Computed values

Calculations on the RaAg2SiSe4(001) surface (I222) (film thickness 12.5 Å) with PBEsol yield an ionization potential of 4.69 eV.

Calculations on the Cr4ZnC2P(11-20) surface (P-6m2) (film thickness 4.3 Å) with LDA yield a density of states within about 0.2 eV of the Fermi level of 0.782 states/eV per atom, a spin polarisation near the Fermi level of -3.86 % and a largest spin moment on one atom of 1.151 μB.

With PBEsol+SOC, we obtain for Co4Ni (C2/m) a net moment of 1.40 μB per atom.

Calculations on the Na2IrO4(001) surface (C2/m) (film thickness 10.4 Å) with vdW-DF-cx yield a computed band gap of 0.00 eV.

Calculations on niobium-site tantalum (4-fold site) in NaNb3O8 (Pmmn) (1/12 substitution) with HISS yield a computed widest gap near the Fermi level of 4.941 eV and a computed gap between filled and empty levels of 4.941 eV.

With HSE06, we obtain for the Ti3VC2N2(010) surface (Cm) (film thickness 4.5 Å) (remark: doubtful: it includes the strain energy of another functional's geometry) a surface energy of 3.34 J/m².

Calculations on GdInS2 (R-3m) with r2SCAN+SOC yield a net moment of 1.74 μB per atom.

With HSEsol, we obtain for the B31 NiSi(001) surface (film thickness 11.0 Å) a computed band gap of 0.00 eV. Experimentally, bulk NiSi (Pnma) has a band gap of 0 eV (metallic, no gap).

Calculations on the Nb3Ge2(100) surface (P4/mbm) (film thickness 3.4 Å) with HSE06 (remark: doubtful: it includes the strain energy of another functional's geometry) yield a surface energy of 2.52 J/m².

With r2SCAN+SOC, we obtain for a neutral calcium-site vacancy in CaScCuS2Te (Cmcm) (36-atom cell, chemical potentials of the pure elements) (remark: doubtful: it includes the strain energy of another functional's geometry) a defect formation energy of 3.92 eV.

With r²SCAN, we obtain for SrRuO3 (R-3m) an energy of formation of -2.00 eV per atom.

With r²SCAN, we obtain for CoCuAu4Sn8 (P-1) a density of 9.994 g/cm³, a mean distance to the nearest neighbour of 2.649 Å, a lattice constant a of 6.717 Å, a lattice constant b of 6.783 Å, a lattice constant c of 8.010 Å and a mean distance from Co to its 8 nearest neighbours of 2.643 Å.